With RPBE, we obtain for the (001) surface of Nd2Ni2Al in Immm an E_ads(H) from RPBE of -0.27 eV, an E_ads(N) from RPBE of -1.12 eV and a hydrogen adsorption energy minus nitrogen adsorption energy calculated with the RPBE functional of 0.85 eV. Calculations on the (101) Cu3S2 surface in P-421m (slab: large) with RPBE yield an E_ads(H) from RPBE of 0.01 eV. With RPBE, we obtain for the (0001) surface of Ti4Al2C3 in P-3m1 an E_ads(H) from RPBE of 0.18 eV. Calculations on the (111) surface of Rh2As in Fm-3m with RPBE yield an E_ads(H) from RPBE of 0.24 eV. Calculations on the (210) Lu5Se6S2 surface in P4332 with RPBE (remark: relaxed again to a volume 9% larger than its try's) yield an E_ads(H) from RPBE of -0.37 eV, a *OH adsorption energy ΔE from RPBE of -0.76 eV and an energy of adsorption of H minus that of OH using the Hammer–Hansen–Nørskov revised PBE (RPBE) functional of 0.39 eV. Calculations on the (001) Ti4Al3Si5 surface in Amm2 with RPBE yield an E_ads(H) from RPBE of 0.27 eV. Calculations on the (102) RuAsP surface in P212121 with RPBE yield an E_ads(H) from RPBE of -0.36 eV. Calculations on LaRu2Si in Cmcm with RPBE yield an E_ads(H) from RPBE of -0.53 eV, a *NH2 adsorption energy ΔE from RPBE of -0.72 eV and an energy of adsorption of H minus that of NH2 using the Hammer–Hansen–Nørskov revised PBE (RPBE) functional of 0.19 eV. Calculations on the (111) RuAl6 surface in Cmcm with RPBE yield an E_ads(H) from RPBE of -0.30 eV, an E_ads(S) from RPBE of -1.89 eV and a hydrogen adsorption energy minus sulfur adsorption energy calculated with the RPBE functional of 1.59 eV. With RPBE, we obtain for the (001) ZrSiAs surface in P4/nmm (slab: large) an E_ads(H) from RPBE of -0.21 eV, a *OH adsorption energy ΔE from RPBE of 0.34 eV and an energy of adsorption of H minus that of OH using the Hammer–Hansen–Nørskov revised PBE (RPBE) functional of -0.55 eV. With RPBE, we obtain for the (001) CaZr2C2O surface in P4/nmm (slab: large) an E_ads(H) from RPBE of 0.49 eV. With RPBE, we obtain for the (011) Rh4GaGeAs2 surface in Pm an E_ads(H) from RPBE of -0.15 eV. With RPBE, we obtain for NiCuH in P4/mmm an E_ads(H) from RPBE of -0.10 eV. Calculations on the (010) MgIr5PtZnGa4 surface in Imm2 with RPBE yield an E_ads(H) from RPBE of -0.70 eV, a *OH adsorption energy ΔE from RPBE of -0.14 eV and an energy of adsorption of H minus that of OH using the Hammer–Hansen–Nørskov revised PBE (RPBE) functional of -0.56 eV. With RPBE, we obtain for the (100) Sr3Nb2O7 surface in Cmcm (slab: large) an E_ads(H) from RPBE of -0.33 eV. Calculations on the (001) surface of RbRa27In24OSe19 in Cm with RPBE (remark: relaxed again to a volume 8% larger than its try's) yield an E_ads(H) from RPBE of 0.40 eV. Calculations on the (001) Ho3CoI3 surface in P21/m with RPBE (remark: relaxed again to a c axis 21% longer than its try's) yield an E_ads(H) from RPBE of -0.59 eV. With RPBE, we obtain for LaAu2Cd8In in I41/amd (slab: large) (remark: relaxed again to a volume 8% larger than its try's) an E_ads(H) from RPBE of 0.12 eV. Calculations on the (111) LiPd2Ga surface in P4/mmm (slab: large) with RPBE yield an E_ads(H) from RPBE of -0.22 eV, an E_ads(S) from RPBE of -0.91 eV and a hydrogen adsorption energy minus sulfur adsorption energy calculated with the RPBE functional of 0.69 eV. Calculations on the (111) Mn6Ge surface in P-1 (slab: large) with RPBE (remark: relaxed again to an a axis 8% shorter than its try's) yield an E_ads(H) from RPBE of -0.60 eV, an E_ads(N) from RPBE of -1.04 eV and a hydrogen adsorption energy minus nitrogen adsorption energy calculated with the RPBE functional of 0.43 eV. Calculations on the (103) Ni2CuIn6 surface in I4/mmm (slab: large) with RPBE (remark: relaxed again to a volume 8% larger than its try's) yield an E_ads(H) from RPBE of -0.04 eV, a *CO adsorption energy ΔE from RPBE of -1.00 eV and an energy of adsorption of H minus that of CO using the Hammer–Hansen–Nørskov revised PBE (RPBE) functional of 0.97 eV. With RPBE, we obtain for the (104) surface of Ni3CuZn4 in P4/mmm (remark: relaxed again to a volume 8% larger than its try's) an E_ads(H) from RPBE of -0.37 eV, a *CH3 adsorption energy ΔE from RPBE of 1.07 eV and an energy of adsorption of H minus that of CH3 using the Hammer–Hansen–Nørskov revised PBE (RPBE) functional of -1.44 eV. Calculations on the (111) surface of LiMg2Pt in Fm-3m with RPBE yield an E_ads(H) from RPBE of -0.31 eV, a *CO adsorption energy ΔE from RPBE of -0.70 eV and an energy of adsorption of H minus that of CO using the Hammer–Hansen–Nørskov revised PBE (RPBE) functional of 0.39 eV. With RPBE, we obtain for the (010) Ir6ZnAl5 surface in Cmmm an E_ads(H) from RPBE of -0.52 eV, a *OH adsorption energy ΔE from RPBE of -0.06 eV and an energy of adsorption of H minus that of OH using the Hammer–Hansen–Nørskov revised PBE (RPBE) functional of -0.45 eV. With RPBE, we obtain for the (001) CsNi12N4 surface in P4/mmm an E_ads(H) from RPBE of -0.02 eV. With RPBE, we obtain for the (001) Mn3FeCo4Sb2 surface in I4/mmm (slab: large) an E_ads(H) from RPBE of 0.45 eV, a *CO adsorption energy ΔE from RPBE of -0.51 eV and an energy of adsorption of H minus that of CO using the Hammer–Hansen–Nørskov revised PBE (RPBE) functional of 0.96 eV. With RPBE, we obtain for the (010) NiScTe2 surface in Pmna (slab: large) an E_ads(H) from RPBE of 0.26 eV, a *CO adsorption energy ΔE from RPBE of -0.01 eV and an energy of adsorption of H minus that of CO using the Hammer–Hansen–Nørskov revised PBE (RPBE) functional of 0.28 eV. Calculations on the (0001) NiPt2Cu surface in R-3m with RPBE yield an E_ads(H) from RPBE of -0.23 eV. Calculations on the (0001) surface of 1T-RhTe2 in P-3m1 with RPBE yield an E_ads(H) from RPBE of 0.55 eV, a *CH3 adsorption energy ΔE from RPBE of 1.08 eV and an energy of adsorption of H minus that of CH3 using the Hammer–Hansen–Nørskov revised PBE (RPBE) functional of -0.52 eV. With RPBE, we obtain for the (201) surface of Ta3GaGe4As in C2 (slab: large) an E_ads(H) from RPBE of -0.16 eV, an E_ads(N) from RPBE of -0.56 eV and a hydrogen adsorption energy minus nitrogen adsorption energy calculated with the RPBE functional of 0.40 eV. With RPBE, we obtain for the (110) TiTaN2 surface in P4/mmm an E_ads(H) from RPBE of -0.41 eV, a *OH adsorption energy ΔE from RPBE of -1.30 eV and an energy of adsorption of H minus that of OH using the Hammer–Hansen–Nørskov revised PBE (RPBE) functional of 0.89 eV. With RPBE, we obtain for the (001) Ba12Ru3O17 surface in Immm (slab: large) an E_ads(H) from RPBE of -0.17 eV, a *CO adsorption energy ΔE from RPBE of -0.81 eV and an energy of adsorption of H minus that of CO using the Hammer–Hansen–Nørskov revised PBE (RPBE) functional of 0.63 eV.